Computed values

Within hybrid DFT (HSE06), α-Ge3N4 is found to have a computed smallest direct gap of 3.85 eV.